compound, space group, case, functional, remark, result, expt.
MoN(110) surface, "I4/mmm, #139", 8.0 Å slab, DFT-PBEsol, -, vacuum work function 3.8 eV, MoN (phase not stated): work function = 5.33 eV (capacitor top electrode material)
ScInN2(11-20) surface, "R-3m, #166", 11.5 Å slab, DFT-r2SCAN, -, surface formation energy 2.3 J/m2, -
NbSbO5, "Cc, #9", "neutral vacant oxygen site (next to 1 Nb and 2 Sb), 28-atom supercell, elemental reference states", DFT-PBE, -, ΔEf 2.7 eV, -
InGaAlSb3, "P1, #1", "neutral gallium-on-indium antisite defect (site 1 of 2), 24-atom supercell, elemental reference states", DFT-PBEsol, doubtful, ΔEf -0.1 eV, -
CaAu2Cd, Fm-3m, -, DFT-r2SCAN, -, density of states within about 0.2 eV of the Fermi energy 0.368 states/eV per atom; mean Fermi velocity ⟨vF⟩ 9.513 10⁵ m/s, -
Ga6P5As, P3m1, "neutral H interstitial, 48-atom cell, from the pure elements", DFT-PBE, doubtful: it includes the strain energy of another functional's geometry, ΔEf 2.1 eV, -
Ga5AlPAs5, "Pm, #6", "neutral arsenic-on-gallium antisite defect (site 5 of 5), supercell of 24 atoms", PBE+D3(BJ), doubtful, net μ_spin per cell 0.000 Bohr magnetons, -
MnP, -, "(100) film, about 8 Å thick, with Te for the outermost P", DFT-PBE, -, magnetic moment 0.9 Bohr magnetons per atom, -
NaIn2, P6/mmm, "(10-11) surface, 8.3 Å film", DFT-r2SCAN, -, vacuum work function 3.3 eV, -
InGa3S4, "P3m1, #156", "neutral vacant indium site, supercell of 32 atoms", r2SCAN+D3(BJ), -, "avg. 1NN radial relaxation around the defect (+ outward, − inward) 0.107 Å; maximum host-atom displacement 1.229 Å", -
TiW4Ru5, "P4/mmm, #123", "tantalum on the tungsten site (site 1 of 2), 25% Ta doping", DFT-r2SCAN, -, cell length a 2.904 Å; lattice constant c 17.69 Å; mean dopant–neighbour distance over the 12 closest atoms 2.817 Å; relative variation of the volume per atom 1.265 %, -
HfNI, -, "neutral vacant nitrogen site in a sheet, -2% in-plane biaxial strain, 24-atom supercell, referenced to the pure elements", PET-OMat-S (machine-learned potential), -, ΔEf 3.4 eV, -